{"compound": "Hf₂CoPd", "space_group": "C2/m", "method": "r2SCAN", "average volume of hafnium atoms by Bader partitioning [Å^3]": 14.2, "average volume of cobalt atoms by Bader partitioning [Å^3]": 17.7, "average volume of palladium atoms by Bader partitioning [Å^3]": 21.9}